First-principles data

crystal & case & method & remark & segregation energy ΔE_seg from a bulk W substitutional site (negative if bound) [eV] \\
\hline
Sn at the Σ3 (111)[1-10] symmetric tilt grain boundary in bcc W & substituting for W 2.9 Å from the boundary plane, one solute atom per 0.70 nm² & DFT-r2SCAN & this method missed its lab check & -0.21 \\